Simulation summary

Crystal  Space group  Case  Method  Remark  Result
HfSiO4  I41/amd  Al on Si's site, net spin 1 μB at charge 0 and 0 μB at charge -1  DD-r²SCAN  the same atoms are lower as another defect; such values missed their lab check  vertical emission energy for radiative electron capture at charge state 0 5.62 eV; vertical optical ionization energy, electron to the conduction band, initial charge state -1 8.30 eV; vertical PL energy, valence band hole captured by the defect at q = -1 0.29 eV; vertical photoionisation energy for hole release from charge state 0 2.96 eV
A-type lanthanum oxide  -  V_O, on the O site with 6 La neighbours at a mean 2.73 Å, net spin 0 μB at charge 0 and 1 μB at charge -1  HISS  one charge is never the lowest (negative U); the host also self-traps holes; such values missed their lab check  vertical PL energy, valence band hole captured by the defect at q = -1 4.68 eV
α-gallium nitride  -  V_N, net spin 1 μB at charge +2 and 0 μB at charge +1  DD-r²SCAN  one charge is never the lowest (negative U); such values missed their lab check  vertical emission energy for radiative electron capture at charge state +2 2.07 eV; vertical photoionisation energy for hole release from charge state +2 1.62 eV
β-silicon nitride  No. 176  Re_Si, net spin 2 μB at charge +1 and 1 μB at charge 0  HISS  such values missed their lab check  vertical emission energy for radiative electron capture at charge state +1 3.41 eV; vertical optical ionization energy, electron to the conduction band, initial charge state 0 4.74 eV; vertical PL energy, valence band hole captured by the defect at q = 0 1.89 eV; vertical photoionisation energy for hole release from charge state +1 3.22 eV
zinc-blende SiGe  -  V_Ge, an ordered alloy, net spin 0 μB at charge 0 and 1 μB at charge -1  HSE06 hybrid DFT  the same atoms are lower as another defect; the spin is unsure; such energies were too low in their lab check  vertical emission energy for radiative electron capture at charge state 0 0.37 eV; vertical optical ionization energy, electron to the conduction band, initial charge state -1 0.73 eV; vertical PL energy, valence band hole captured by the defect at q = -1 0.36 eV; vertical photoionisation energy for hole release from charge state 0 0.72 eV
baddeleyite-type hafnium oxide  -  Pd_Hf, net spin 1 μB at charge +1 and 0 μB at charge 0  r2SCAN meta-GGA  one charge would lose its carrier to a band; such energies were too low in their lab check  vertical emission energy for radiative electron capture at charge state +1 3.94 eV
low quartz (silica)  -  Nᵢ, net spin 0 μB at charge +1 and 1 μB at charge 0  HISS  such values missed their lab check  vertical emission energy for radiative electron capture at charge state +1 4.37 eV; vertical optical ionization energy, electron to the conduction band, initial charge state 0 7.80 eV; vertical PL energy, valence band hole captured by the defect at q = 0 1.18 eV; vertical photoionisation energy for hole release from charge state +1 4.61 eV
wurtzite aluminum nitride  No. 186  Ge_N, net spin 3 μB at charge +2 and 2 μB at charge +1  DD-r²SCAN  such values missed their lab check  vertical emission energy for radiative electron capture at charge state +2 3.62 eV; vertical optical ionization energy, electron to the conduction band, initial charge state +1 5.17 eV; vertical PL energy, valence band hole captured by the defect at q = +1 1.47 eV; vertical photoionisation energy for hole release from charge state +2 3.03 eV
baddeleyite (zirconia)  -  Li_Zr, net spin 1 μB at charge -2 and 0 μB at charge -3  HSE06 hybrid DFT  one charge is never the lowest (negative U); such energies were too low in their lab check  vertical emission energy for radiative electron capture at charge state -2 2.45 eV
diamond cubic Si  Fd-3m  Pt on Si's site, net spin 0 μB at charge 0 and 1 μB at charge -1  HSE06 hybrid DFT  the spin is unsure; such energies were too low in their lab check  vertical emission energy for radiative electron capture at charge state 0 0.11 eV; vertical optical ionization energy, electron to the conduction band, initial charge state -1 0.39 eV; vertical PL energy, valence band hole captured by the defect at q = -1 0.75 eV; vertical photoionisation energy for hole release from charge state 0 1.03 eV
alpha-Al2O3  R-3c  S on O's site, net spin 1 μB at charge +3 and 0 μB at charge +2, in a metastable form at charge +3  HSE06 hybrid DFT  one charge is never the lowest (negative U); such energies were too low in their lab check  vertical emission energy for radiative electron capture at charge state +3 5.79 eV; vertical photoionisation energy for hole release from charge state +3 2.32 eV
4H-SiC  P63mc  interstitial W, net spin 0 μB at charge +4 and 1 μB at charge +3  r2SCAN meta-GGA  an unsure charge correction; one charge would lose its carrier to a band; such energies were too low in their lab check  vertical emission energy for radiative electron capture at charge state +4 2.31 eV; vertical photoionisation energy for hole release from charge state +4 0.30 eV
HZO (HfZrO₄)  No. 7  W_Hf, net spin 1 μB at charge -3 and 0 μB at charge -4  DD-r²SCAN  the host also self-traps holes; such values missed their lab check  vertical PL energy, valence band hole captured by the defect at q = -4 4.63 eV
monoclinic gallium oxide  -  Li_Ga, on the Ga site with 4 O neighbours at a mean 1.84 Å, net spin 3 μB at charge +1 and 2 μB at charge 0, in a metastable form at charge 0  HSE06 hybrid DFT  the spin is unsure; such energies were too low in their lab check  vertical emission energy for radiative electron capture at charge state +1 2.07 eV
IGZO (InGaZnO₄)  No. 10  V_In, with its cations ordered, on the In site with 6 O neighbours at a mean 2.19 Å, net spin 1 μB at charge -2 and 0 μB at charge -3  HISS  such values missed their lab check  vertical emission energy for radiative electron capture at charge state -2 0.61 eV; vertical optical ionization energy, electron to the conduction band, initial charge state -3 3.26 eV; vertical PL energy, valence band hole captured by the defect at q = -3 0.79 eV; vertical photoionisation energy for hole release from charge state -2 3.43 eV
diamond-cubic Ge  Fd-3m  interstitial H, net spin 1 μB at charge 0 and 0 μB at charge -1, in a metastable form at charge 0  HSE06 hybrid DFT  one charge is never the lowest (negative U); such energies were too low in their lab check  vertical emission energy for radiative electron capture at charge state 0 0.60 eV; vertical photoionisation energy for hole release from charge state 0 0.20 eV